First-principles data

| formula | symmetry | functional | result |
|---|---|---|---|
| Sr3Ni7N4 | Immm | r²SCAN | mean Bader effective charge Q$_B$ of Sr 1.42 e; mean Bader effective charge Q$_B$ of Ni 0.20 e; mean Bader effective charge Q$_B$ of N -1.42 e |
| Rh5PtGa6 | Immm | r²SCAN | mean Bader effective charge Q$_B$ of Rh -0.64 e; mean Bader effective charge Q$_B$ of Pt -0.94 e; mean Bader effective charge Q$_B$ of Ga 0.69 e |
| orthorhombic CeGdAl$_2$O$_6$ | Imm2 | r²SCAN+U | mean Bader effective charge Q$_B$ of Ce 2.13 e; mean Bader effective charge Q$_B$ of Gd 2.16 e; mean Bader effective charge Q$_B$ of Al 2.59 e; mean Bader effective charge Q$_B$ of O -1.58 e |
| Ca2MgNi9 | R-3m | r²SCAN | mean Bader effective charge Q$_B$ of Ca 1.25 e; mean Bader effective charge Q$_B$ of Mg 1.61 e; mean Bader effective charge Q$_B$ of Ni -0.46 e |
| V2Mo4Ga3C3 | C2/c | r²SCAN | mean Bader effective charge Q$_B$ of V 1.23 e; mean Bader effective charge Q$_B$ of Mo 0.83 e; mean Bader effective charge Q$_B$ of Ga -0.37 e; mean Bader effective charge Q$_B$ of C -1.56 e |
| triclinic InGa$_3$O$_6$ | P$\bar{1}$ | r²SCAN | mean Bader effective charge Q$_B$ of In 1.99 e; mean Bader effective charge Q$_B$ of Ga 1.97 e; mean Bader effective charge Q$_B$ of O -1.32 e |
| orthorhombic Ba$_2$MgGa | Cmcm | r²SCAN | mean Bader effective charge Q$_B$ of Ba 0.94 e; mean Bader effective charge Q$_B$ of Mg 0.53 e; mean Bader effective charge Q$_B$ of Ga -2.41 e |
| Zr2CoCuGe2 | P3m1 | r²SCAN | mean Bader effective charge Q$_B$ of Zr 1.55 e; mean Bader effective charge Q$_B$ of Co -0.74 e; mean Bader effective charge Q$_B$ of Cu -0.52 e; mean Bader effective charge Q$_B$ of Ge -0.92 e |
| orthorhombic Gd$_2$YMg$_3$Rh$_2$Cu | Amm2 | r²SCAN | mean Bader effective charge Q$_B$ of Gd 1.32 e; mean Bader effective charge Q$_B$ of Y 1.54 e; mean Bader effective charge Q$_B$ of Mg 1.32 e; mean Bader effective charge Q$_B$ of Rh -2.63 e; mean Bader effective charge Q$_B$ of Cu -2.89 e |
| cubic Sc$_3$Au$_3$Sb$_4$ | I$\bar{4}$3d | r²SCAN | mean Bader effective charge Q$_B$ of Sc 1.64 e; mean Bader effective charge Q$_B$ of Au -1.27 e; mean Bader effective charge Q$_B$ of Sb -0.28 e |
| rhombohedral Mn$_3$PtTe$_8$ | R$\bar{3}$m | r²SCAN+rVV10 | mean Bader effective charge Q$_B$ of Mn 0.85 e; mean Bader effective charge Q$_B$ of Pt -0.38 e; mean Bader effective charge Q$_B$ of Te -0.27 e |
| hexagonal YCo$_5$ | P6/mmm | r²SCAN | mean Bader effective charge Q$_B$ of Y 1.67 e; mean Bader effective charge Q$_B$ of Co -0.33 e |